Computed values

GGA-PBEsol predicts that PbB2CGe in Ima2, orthorhombic has a V/N of 15.7 Å³ per atom.
GGA-PBE predicts that Mg2Cd2SeTe3 in Amm2, orthorhombic (uniaxial strain ∥ [001]: +2%, transverse dimensions constant) has a mean nearest-neighbour distance of 2.757 Å, a min. Cd–1NN distance of 2.747 Å and a longest Cd–neighbour distance in the first coordination sphere of 2.874 Å.
LDA predicts that InGaAsSb in R3m, rhombohedral ((0001) biaxial strain, ε = -1%) has a D(E) averaged from about 0.2 eV below to about 0.2 eV above E_F of 0.117 states/eV per atom, a strain energy of 1.891 meV/atom and a direction-averaged in-plane stress σ_ip (positive for tension) of -1.046 GPa.
GGA-PBE predicts that Mg3SSeTe in Imm2, orthorhombic (remark: doubtful) has a harmonic mean of the directional hole effective masses of 0.727 m₀.